Simulation summary

## Zn segregated at the Σ9 (221)[1-10] symmetric tilt grain boundary in fcc Cu, substituting on the most open Cu site, one solute atom per 0.77 nm²
r2SCAN meta-GGA results
remark: this method missed its lab check
energy change on moving the solute from a substitutional site in bulk Cu to the segregation site: -0.04 eV